According to r2SCAN meta-GGA, monoclinic Ni$_3$P$_4$S$_2$ (#14) has a magnetic moment of 0.0 Bohr magnetons per atom.